With r²SCAN, we obtain for monoclinic Mo<sub>2</sub>InBi<sub>3</sub>O<sub>12</sub> in C2/c (at 300 K) a lattice thermal conductivity of 1.4 W/(m K), an isotopically pure lattice thermal conductivity of 1.4 W/(m K), a lattice thermal conductivity in 100 nm grains of 1.2 W/(m K), a lattice thermal diffusivity of 0.63 mm²/s, an isochoric heat capacity of 2.29 MJ/(m³ K) and a heat capacity weighted anharmonic linewidth percent of frequency of 3.3.

With r²SCAN+U+rVV10, we obtain for triclinic NiSb<sub>2</sub>F<sub>12</sub> in P-1 (at 300 K) a lattice thermal conductivity of 1.9 W/(m K), an isotopically pure lattice thermal conductivity of 1.9 W/(m K), a lattice thermal conductivity in 100 nm grains of 1.6 W/(m K), a lattice thermal diffusivity of 0.71 mm²/s, an isochoric heat capacity of 2.65 MJ/(m³ K) and a heat capacity weighted anharmonic linewidth percent of frequency of 2.8.

Calculations on Cs2NaVO4 in P21/m (at 300 K) with r²SCAN yield a lattice thermal conductivity (a) of 0.89 W/(m K), a lattice thermal conductivity (b) of 1.0 W/(m K) and a lattice thermal conductivity (c) of 0.80 W/(m K).

Calculations on orthorhombic Ca<sub>3</sub>B<sub>2</sub>N<sub>4</sub> in Pnnm (at 300 K) with r²SCAN yield a lattice thermal conductivity of 1.6 W/(m K), an isotopically pure lattice thermal conductivity of 1.6 W/(m K), a lattice thermal conductivity in 100 nm grains of 1.4 W/(m K), a lattice thermal diffusivity of 0.77 mm²/s, an isochoric heat capacity of 2.06 MJ/(m³ K) and a heat capacity weighted anharmonic linewidth percent of frequency of 4.4.

With r²SCAN, we obtain for rhombohedral Sr<sub>3</sub>ScB<sub>3</sub>O<sub>9</sub> in R-3 (at 300 K) a lattice thermal conductivity (a) of 1.8 W/(m K), a lattice thermal conductivity (b) of 1.8 W/(m K) and a lattice thermal conductivity (c) of 2.4 W/(m K).

With r²SCAN, we obtain for tetragonal Al<sub>3</sub>AgAs<sub>2</sub>Se<sub>2</sub> in P-4m2 (at 300 K) a lattice thermal conductivity (a) of 3.5 W/(m K), a lattice thermal conductivity (b) of 3.5 W/(m K) and a lattice thermal conductivity (c) of 0.87 W/(m K).

With r²SCAN, we obtain for monoclinic BeNa<sub>2</sub>B<sub>2</sub>O<sub>5</sub> in C2/c (at 300 K) a lattice thermal conductivity (a) of 3.4 W/(m K), a lattice thermal conductivity (b) of 3.3 W/(m K) and a lattice thermal conductivity (c) of 2.6 W/(m K).

With r²SCAN, we obtain for tetragonal Fe<sub>2</sub>Sr<sub>2</sub>OS<sub>2</sub>F<sub>2</sub> in I4/mmm (at 300 K) a lattice thermal conductivity of 2.8 W/(m K), an isotopically pure lattice thermal conductivity of 2.8 W/(m K), a lattice thermal conductivity in 100 nm grains of 2.2 W/(m K), a lattice thermal diffusivity of 1.2 mm²/s, an isochoric heat capacity of 2.32 MJ/(m³ K) and a heat capacity weighted anharmonic linewidth percent of frequency of 4.7.

With r²SCAN+U, we obtain for rhombohedral MnCoLa<sub>2</sub>O<sub>6</sub> in R-3 (at 300 K) a lattice thermal conductivity of 2.3 W/(m K), an isotopically pure lattice thermal conductivity of 2.3 W/(m K), a lattice thermal conductivity in 100 nm grains of 2.1 W/(m K), a lattice thermal diffusivity of 0.81 mm²/s, an isochoric heat capacity of 2.83 MJ/(m³ K) and a heat capacity weighted anharmonic linewidth percent of frequency of 3.3.

Calculations on half-Heusler CoZrAs (at 600 K) with r²SCAN yield a lattice thermal conductivity of 11 W/(m K), an isotopically pure lattice thermal conductivity of 11 W/(m K), a lattice thermal conductivity in 100 nm grains of 8.6 W/(m K), a lattice thermal diffusivity of 4.3 mm²/s, an isochoric heat capacity of 2.49 MJ/(m³ K) and a heat capacity weighted anharmonic linewidth percent of frequency of 0.97.

With r²SCAN+U, we obtain for monoclinic Cr<sub>2</sub>O<sub>5</sub>P in C2/c (at 300 K) a lattice thermal conductivity (a) of 9.5 W/(m K), a lattice thermal conductivity (b) of 5.0 W/(m K) and a lattice thermal conductivity (c) of 6.3 W/(m K).

Calculations on orthorhombic CuCsS in Cmcm (at 300 K) with r²SCAN+rVV10 yield a lattice thermal conductivity of 1.1 W/(m K), an isotopically pure lattice thermal conductivity of 1.1 W/(m K), a lattice thermal conductivity in 100 nm grains of 0.87 W/(m K), a lattice thermal diffusivity of 0.90 mm²/s, an isochoric heat capacity of 1.20 MJ/(m³ K) and a heat capacity weighted anharmonic linewidth percent of frequency of 4.9.